First-principles data

1. CaYCu2Ga4(110) surface in Amm2, d_slab = 8.9 Å: HSEsol (remark: doubtful: it includes the strain energy of another functional's geometry) surface energy 1.38 J/m2
2. tungstenite (tungsten disulfide) in P63/mmc, Te_W defect, on 1 of 8 sublattice sites: SCAN+rVV10 (remark: doubtful: it includes the strain energy of another functional's geometry) substitution energy 6.17 eV
3. La3SnO3 in C2/m, In substituting for Sn, 1 in 4: HSE06 (remark: doubtful) substitution energy 0.46 eV
4. Ga8Se5S3 in P3m1, V_Se^{×} defect (site 4 of 5), 48-atom simulation cell: HSE06+D3(BJ) computed widest gap near the Fermi level 1.121 eV, computed gap between filled and empty levels 1.121 eV
5. Sc2CrIr5B2 in P4/mbm, Ga_B defect, on 1 of 8 sublattice sites: r2SCAN lattice constant a 9.364 Å, lattice constant c 3.118 Å, mean distance from the doped site to its 6 nearest neighbours 2.402 Å, change in volume per atom 2.052 %
6. CaNbB4(11-20) surface in P6/mmm, d_slab = 6.2 Å: HSE12s computed band gap 0.00 eV
7. LiAgSO4(100) surface in I-4, d_slab = 10.1 Å: MS0 ionization energy 6.81 eV
8. Mg3RhPt2 in P-3m1: optB88-vdW density of states within about 0.4 eV of the Fermi level 0.241 states/eV per atom
9. Sr2LaTaO6 in C2/m: LDA (remark: doubtful: it includes the strain energy of another functional's geometry) energy of formation -3.42 eV/atom
10. SrRuSi2, (010)-cut slab, ≈8-Å-thick layer with the outermost Ru substituted by Co, indices in the ordered crystal's lattice basis: PBEsol density of states within about 0.2 eV of the Fermi level 0.547 states/eV per atom
11. HfTiRh6In4 in Amm2: r2SCAN+rVV10 computed band gap 0.00 eV
12. Ga5P4As in I-4m2: MACE-MPA-0 (machine-learned potential) energy of formation -0.41 eV/atom
13. Ru2AgCuNi2 in Pm: PBEsol density of states within about 0.4 eV of the Fermi level 1.357 states/eV per atom, spin polarisation near the Fermi level -4.91 %, largest spin moment on one atom 0.547 μB, energy of mixing from Ru2AgCu3 and Ru2AgNi3 in the Amm2 structure 11.30 meV/atom
14. YSiTe3 in P-31m: optB88-vdW computed band gap 0.92 eV
15. KAgF3 in Pnma, (100) surface, 9.2 Å film: PET-MAD-S 1.6 (machine-learned potential) surface energy 0.31 J/m2
16. Ag3SnSe3 in R-3, Se_Sn^{×} defect, 28-site supercell, all Δμ = 0 relative to the elemental phases: r2SCAN+rVV10 (remark: doubtful: it includes the strain energy of another functional's geometry) defect formation energy 2.10 eV